Computed values

optB88-vdW//rev-vdW-DF2 predicts that the dissociation of adsorbed HCHO to adsorbed CH₂ and O on Ir(111) with 3.1 preadsorbed acetylacetonate ligands per nm² (1.61 nm² cell, acac: acetylacetonate) (remark: the same calculation in rev-vdW-DF2 missed its lab check on clean surfaces' barriers; the layer rearranges into a higher form than its reference, and a lower one may exist; the layer has a lower arrangement that the search missed; the barrier may be too high, as the path starts above the reactants' lowest state; the search may have missed a lower arrangement of the layer) has an activation barrier from the adsorbed reactant of 1.57 eV.

rev-vdW-DF2 gives the decomposition of surface-bound HCOOH to surface-bound COOH and H on Mo(321) with 3.6 coadsorbed N(CH₃)₂ per nm² (1.11 nm² cell) (remark: this method missed its lab check on clean surfaces' barriers) an activation barrier from the adsorbed reactant of 0.18 eV, a reverse activation barrier from the separately adsorbed products of 1.02 eV and an energy of the transition state less that on the clean surface, both relative to the gas of 0.15 eV.